First-principles data

crystal  space group  system  theory  remark  result
Sc2B  P-3m1, no. 164  -  optPBE-vdW  -  formation energy -0.1 eV per atom
Mg2Cd3Se2Te3  Imm2, no. 44  -  PBEsol  -  B_0 43 GPa
defect zinc-blende Si3P4  -  biaxially strained by -0.75% in the (110) plane  PBE0-1/3  -  calculated E_gap 2.1 eV
Nb6PtAg  Pm-3, no. 200  -  PET-OMAD-S (machine-learned potential)  -  aggregate compressional wave velocity V_P 5.008 km/s; polycrystalline shear wave velocity 2.426 km/s; Debye temperature (elastic) 315.0 K
Zr3W  Immm, no. 71  using the Ta3W cell parameters  PBEsol  -  electronic DOS in a window of about ±0.2 eV centered on the Fermi energy 1.220 states/eV per atom; average Fermi velocity 4.114 10⁵ m/s; unscreened plasma energy averaged over polarisation directions 6.858 eV; direction-averaged ρλ 5.762 10⁻¹⁶ Ω m²
TaSi  Cmcm, no. 63  -  LDA  -  electronic DOS in a window of about ±0.2 eV centered on the Fermi energy 0.523 states/eV per atom
VRuPtAu  Pmmm, no. 47  (100) in-plane biaxial strain of +3%, no out-of-plane cell relaxation  MACE-MPA-0 (machine-learned potential)  -  strain energy 38.37 meV per atom; average of the two in-plane principal stresses (tension taken as positive) 12.56 GPa
W2CoRh  Pmm2, no. 25  -  PBEsol  -  ν (Hill average) 0.301; aggregate compressional wave velocity V_P 5.582 km/s; polycrystalline shear wave velocity 2.980 km/s; Debye temperature (elastic) 414.7 K
LiNa2SbSeS3  Cm  -  r²SCAN  -  lowest Γ-point phonon frequency excluding acoustic modes (imaginary reported as negative) 44.10 cm⁻¹; direction-averaged optical dielectric constant 4.543; isotropically averaged refractive index n(λ → ∞) 2.131
Cd4Zn3Te7  R3m  -  PBEsol  -  calculated E_gap 0.7 eV
Co5PtNi2  I4/mmm  -  PET-OMat-S (machine-learned potential)  -  formation energy 0.0 eV per atom
ScPdAgZn  F-43m, no. 216  -  MACE-MPA-0 (machine-learned potential)  without LO-TO splitting  highest phonon wavenumber at q = 0 (without LO–TO splitting) 192 cm⁻¹